ClF$_{3}$ on the Si(100)-(2×1):Cl surface, one Cl on every dimer atom, not dissociated, surface concentration 0.85E14 cm-2
functional: r²SCAN+rVV10
remark: at best metastable, as a reacted form is lower in r2SCAN+rVV10
shortest nonbonded distance from adsorbate F to surface Cl: 3.17 Å
largest change in Cl-F bond length on adsorption: 0.004 Å

adsorbed CF$_{4}$ on the Si$_{0.5}$Ge$_{0.5}$(100)-2×1 surface with singly Cl-terminated dimers (one Cl per dimer atom), not dissociated, surface concentration 0.82E14 cm-2
functional: r²SCAN+rVV10
remark: one random arrangement of the alloy
shortest nonbonded distance from adsorbate F to surface Cl: 3.21 Å
largest change in C-F bond length on adsorption: -0.001 Å